First-principles data

HSE06 ΔSCF gives an O atom (bonded to 2 Si at 1.61 to 1.62 Å with an angle of 153°; 2.5 Å from the defect's centre; 4.9 Å into the amorphous SiO2 from the other interface) at an O vacancy (charge 0; 5.5 Å into the amorphous SiO2 from the interface) in a stack of SiO2/Si(110) (remark: atoms' shifts narrowly missed their lab check; one small model of the interface) an O 1s core-level shift relative to the same atom in the defect-free structure of -0.12 eV.

HSE06 ΔSCF on r²SCAN geometries gives a vacancy–lithium defect pair (V_{O}–Li_{Ga}) in β-gallium oxide (charge -2, on the O site with 3 Ga at 1.84 to 1.94 Å and the Ga site with 6 O at 1.94 to 2.07 Å, atom: O with 2 Ga at 1.79 to 1.87 Å and 1 Li at 1.96 Å, 2.0 Å from the defect) (remark: such values missed their lab check) an O 1s BE shift referenced to the same crystallographic site in the pristine host of -1.57 eV and an O 1s binding energy minus its site-averaged value in the defect-free lattice of -1.80 eV.

PBEsol ΔSCF on HSE06 geometries predicts that an O atom (bonded to 3 Zr at 2.02 to 2.20 Å; 2.1 Å from the defect's centre; 5.1 Å into the amorphous Hf0.5Zr0.5O2 from the interface) at an O vacancy (charge +2; 5.6 Å into the amorphous Hf0.5Zr0.5O2 from the interface) in a stack of a-Hf0.5Zr0.5O2/a-SiO2 stack (remark: atoms' shifts narrowly missed their lab check; one small model of the interface; includes a wider rearrangement of the stack) has an O 1s XPS peak shift toward higher binding energy from the average position inside the amorphous Hf0.5Zr0.5O2 before the defect is introduced of 0.26 eV, an initial-state O 1s CLS vs. the mean line of the defect-free a-Hf0.5Zr0.5O2 interior of 0.31 eV and a ΔBE(O 1s), final-state component, w.r.t. avg. BE inside defect-free a-Hf0.5Zr0.5O2 of -0.05 eV.

HSE06 ΔSCF on r²SCAN geometries predicts that a boron–aluminum defect pair (B_{Mg}–Al_{Mg}) in rock-salt magnesium oxide (charge +2, atom: O with 1 B at 1.41 Å and 4 Mg at 2.17 to 2.25 Å, 1.4 Å from the defect) (remark: such values missed their lab check) has an O 1s core-level shift (CLS) referenced to the ideal bulk crystal of 2.66 eV.

r²SCAN ΔSCF gives an O atom (neighbours Ga at 1.88 Å (which has 5 O), In at 2.04 Å (5 O), In at 2.18 Å (4 O); 3.87 Å from the defect) at an O vacancy with one H 3.1 Å away (charge -1; as H on metal; the missing O was bonded to 1 In, 1 Ga and 2 Zn; the metals nearest to the vacant site are In at 1.7 Å, In at 2.1 Å, Zn at 2.2 Å, Ga at 2.7 Å and Zn at 3.2 Å) in a-InGaZnO (In:Ga:Zn = 1:1:2) (remark: not checked against measurements; a learned potential made the glass; metals trap two of the electrons, and in HSE06 such forms are almost never as stable as charge +1; includes a lasting rearrangement of the glass; without the cell's charged background, about 0.2 eV higher per unit of positive charge) an oxygen 1s core-level binding energy minus its mean value in the film without defects of -0.46 eV.

r²SCAN ΔSCF on r²SCAN+rVV10 geometries gives an O atom (in C5MoO5; bonded to C, and to Si of the surface; O-C 1.35 Å, O-surface Si 1.66 Å) of reacted Mo(CO)6 (split into C5MoO5 (on N and Si) and CO (on N and Si)) on clean β-Si3N4(0001) surface (at a coverage of 0.67/nm²) (remark: not checked against measurements; the surface is metastable, as it has a lower form; other products may be lower) a ΔEB(O 1s) vs. O bonded to C in gas-phase molybdenum hexacarbonyl of -1.58 eV, an initial-state part of the O 1s shift (relative to O bonded to C in gaseous hexacarbonylmolybdenum) of -0.70 eV and a final-state (screening) part of the O 1s shift (relative to O bonded to C in gaseous hexacarbonylmolybdenum) of -0.88 eV.

PBEsol ΔSCF on HSE06 geometries predicts that an O atom (bonded to 2 Zn at 1.92 to 2.20 Å and 2 In at 2.19 Å; 2.5 Å from the defect's centre; 3.2 Å into the amorphous In3GaZn2O8 from the interface) at an O vacancy (charge +2; 5.2 Å into the amorphous In3GaZn2O8 from the interface) in a stack of a-Al2O3/a-In3GaZn2O8 stack (remark: atoms' shifts narrowly missed their lab check; one small model of the interface; includes a wider rearrangement of the stack) has an O 1s core-level shift relative to the same atom in the defect-free structure of 0.63 eV, a contribution of initial-state effects to the oxygen 1s XPS shift compared with the same atom without the defect of 0.70 eV and a final-state relaxation contribution to the O 1s BE shift vs. the same atom with no defect of -0.07 eV.

HSE06 ΔSCF on r²SCAN+rVV10 geometries predicts that an O atom (bonded to C, and to Hf of the surface) of intact adsorbed EtCOOH on bare monoclinic HfO2(-111) (coverage 0.76 per nm²) (remark: not checked against measurements; at best metastable, as a reacted form is lower; a bond of the surface opens) has an O 1s core-level shift vs. gas-phase propionic acid (O bonded to C) of -1.69 eV.

HSE06 ΔSCF gives an O atom (bonded to 1 H at 0.96 Å and 2 Hf at 2.12 to 2.16 Å; bonded to the added H; 0.2 Å into the monoclinic HfO2 from the interface) at an O vacancy with added 2 H (charge +4; 0.1 Å into the amorphous SiO2 from the interface) in a stack of monoclinic HfO2(001) on amorphous SiO2 (remark: atoms' shifts narrowly missed their lab check; one small model of the interface; the passivant doesn't stay bonded at the defect) an O 1s BE shift vs. the mean BE inside defect-free m-HfO2 of 3.38 eV.

HSE06 ΔSCF gives an O atom (bonded to 2 Al at 1.82 to 1.86 Å and 1 Ga at 2.06 Å; 2.8 Å from the defect's centre; 0.8 Å into the amorphous Al2O3 from the interface at the Ga face (0001) of Al0.25Ga0.75N) at an N vacancy with added F (charge 0; 0.6 Å into the Al0.25Ga0.75N from the interface at the Ga face (0001) of Al0.25Ga0.75N) in a stack of Al2O3 on (0001) Al0.25Ga0.75N (remark: atoms' shifts narrowly missed their lab check; one small model of the interface; the glass has partly ordered) an O 1s core-level shift relative to the same atom in the defect-free structure of -0.38 eV.

r²SCAN ΔSCF predicts that an O atom (neighbours In at 2.05 Å (which has 7 O), In at 2.09 Å (5 O), Ga at 2.11 Å (5 O), In at 2.14 Å (5 O); 2.52 Å from the defect) at interstitial H (charge -1; as H on metal; nearest metals Ga at 1.6 Å, In at 2.1 Å, In at 2.6 Å, In at 3.2 Å and In at 3.5 Å) in amorphous InGaO_x (In/Ga = 2/1) (remark: not checked against measurements; a learned potential made the glass; usually not the lowest form at this charge; without the cell's charged background, about 0.2 eV higher per unit of positive charge) has an oxygen 1s core-level binding energy minus its mean value in the film without defects of -0.11 eV.

HSE06 ΔSCF on r²SCAN geometries gives Re on Al's site in alpha-Al2O3 in R-3c (charge -2, atom: O with 3 Al at 1.77 to 1.90 Å and 1 Re at 2.16 Å, 2.2 Å from the defect) (remark: such values missed their lab check) an O 1s core-level shift (CLS) referenced to the ideal bulk crystal of -1.57 eV.

r²SCAN ΔSCF on HSE06 geometries gives an O atom (bonded to 2 Si at 1.63 Å with an angle of 131°; 4.9 Å from the defect's centre; 5.5 Å into the amorphous SiO2 from the other interface) at an O vacancy (charge 0; 3.0 Å into the amorphous SiO2 from the interface) in a stack of a-SiO2/a-InGaZnO4 stack (remark: atoms' shifts narrowly missed their lab check; one small model of the interface) an O 1s core-level shift relative to the same atom in the defect-free structure of -0.04 eV.

HSE06 ΔSCF on r²SCAN geometries predicts that a silicon–gallium defect pair (Si_{Zr}–Ga_{Zr}) in monoclinic zirconia (charge -1, atom: O with 1 Si at 1.66 Å, 1 Ga at 2.03 Å and 1 Zr at 2.15 Å, 1.7 Å from the defect) (remark: such values missed their lab check) has an O 1s BE shift referenced to the same crystallographic site in the pristine host of 0.73 eV and an O 1s binding energy minus its site-averaged value in the defect-free lattice of 0.48 eV.

LAK ΔSCF on r²SCAN geometries predicts that an O atom (neighbours Zn at 1.95 Å (which has 4 O), Zn at 1.95 Å (4 O), In at 2.14 Å (6 O), In at 2.29 Å (4 O); 3.68 Å from the defect) at an O vacancy holding one H (charge -1; as H on metal; the missing O was bonded to 2 In and 1 Zn; nearest metals In at 1.5 Å, In at 1.8 Å, Zn at 2.1 Å, Ga at 3.3 Å and Zn at 3.5 Å) in low-density non-crystalline InGaZnO4 (mass density 5.24 g/cm³) (remark: not checked against measurements; a learned potential made the glass; it may ionize in a larger cell; metals trap two of the electrons, and in HSE06 such forms are almost never as stable as charge +1; without the cell's charged background, about 0.2 eV higher per unit of positive charge) has an oxygen 1s core-level binding energy minus its mean value in the film without defects of -0.01 eV.

r²SCAN ΔSCF predicts that an O atom (neighbours Ga at 1.82 Å (which has 4 O), Ga at 1.94 Å (4 O), Ga at 1.94 Å (5 O); H at 2.29 Å; 2.29 Å from the defect) at an O vacancy with one H 2.2 Å away (charge -1; as H on metal; the missing O was bonded to 2 Ga and 1 Zn; the metals nearest to the vacant site are Ga at 1.4 Å, Ga at 1.6 Å, Zn at 2.4 Å, Ga at 2.7 Å and Zn at 3.1 Å) in amorphous GaZnO_x (Ga/Zn = 5/1) (remark: not checked against measurements; a learned potential made the glass; metals trap two of the electrons; without the cell's charged background, about 0.2 eV higher per unit of positive charge) has an oxygen 1s core-level binding energy minus its mean value in the film without defects of -0.70 eV.